DFT results

When the reaction O-H* + SiMe3Cl → O-SiMe3* + HCl (first ligand exchange) on hydroxylated monoclinic HfO2(-111), with 2.3 terminal OH and 2.3 bridging OH per nm² (1.31 nm² cell) is calculated with r2SCAN+rVV10 (remark: this method missed its lab check on barriers; a lower path may exist; the saddle may be that of another motion), the Ea (relative to an intermediate) is 1.11 eV, the ΔETS with reactants at infinite separation as reference is 0.03 eV, the reverse activation barrier with an intermediate as starting state is 1.65 eV and the ΔE‡_overall, largest rise from any state to a subsequent one, desorption step included is 1.25 eV. When the Ru(0001) surface reaction cyclo[CH(O)CH2CH2CHCHCH2CH2CH]* → 1,5-cyclooctadiene* + O* (cod: 1,5-cyclooctadiene) is calculated with r2SCAN+rVV10//rev-vdW-DF2 (remark: not checked against measurements), the reaction energy for separately adsorbed reactants and products is -1.11 eV. When W on In's site next to a vacancy of Ga in InGaZnO4 [P2/m] (with its cations ordered, in its lowest form at each charge) is calculated with HSE06 hybrid DFT (remark: not checked against measurements), the Ω_rel for q = +1 with EF at the valence-band maximum is 4.0 Å3 and the relaxation volume of the defect with charge +1, electron chemical potential at the CBM is 7.7 Å3. We ran DD-RSH-CAM on the W_i defect in ordered Ge0.25Si0.75 [#115] (alloy with an ordered atomic arrangement) and found that its d_min(W–Si), q = +1 is 2.43 angstrom and its d_min(W–Si), q = 0 is 2.42 angstrom. When V_O-Zr_Si in α-quartz silicon dioxide [#154] (charge -1, spin 1/2, about C1 symmetry, nucleus: Si with 4 O at 1.58 to 1.63 Å, 3.27 Å from the atom with the most spin) is calculated with HSE06 hybrid DFT (remark: the isotropic part lacks core polarization), the ²⁹Si isotropic hf coupling (Axx + Ayy + Azz)/3 is -19.7 MHz and the A_dip(²⁹Si) (A∥ = A_iso + 2A_dip) is -1.09 MHz. We ran r2SCAN+rVV10 on a surface Si atom (bonded to 3 Si, and to O of the adsorbate; 0.4 Å below the adsorbate-free surface's top heavy atom) beside intact adsorbed acetylacetone (enol) on clean Si(100)-p(2×2) with buckled dimers (adsorbate coverage of 0.85 per nm²) (remark: at best metastable, as a reacted form is lower) and found that its shortest Si–Si bond is 2.35 angstrom, its longest Si–Si bond length is 2.37 angstrom and its Si–O bond length to the adsorbate is 1.69 angstrom. We ran rev-vdW-DF2 on an adsorbed layer of OH on Si-terminated CoSi2(111) (1.12 nm² surface supercell) (remark: not checked against measurements; the surface itself rearranges; may be far too high, as forms that rebuild the surface were set aside) and found that its mean energy of formation per adsorbate from H2O(g) and H2(g) at 17.9 per nm² is -0.74 eV. When the dissociation of adsorbed SiClOH into adsorbed SiOH and adsorbed Cl on the Ru/Si-terminated (110) surface of CsCl-type RuSi is calculated with harmonic transition-state theory on optB88-vdW//rev-vdW-DF2 (remark: the same calculation in rev-vdW-DF2 missed its lab check on barriers), the log10 of the rate constant of the forward reaction in s⁻¹ at 200 °C is 6.3, the log10 of the rate constant of the forward reaction in s⁻¹ at 300 °C is 7.4, the log10 of the rate constant of the forward reaction in s⁻¹ at 400 °C is 8.2 and the log10 of the reverse rate constant in s⁻¹ at 300 °C, per site at unit coverages is 11.4.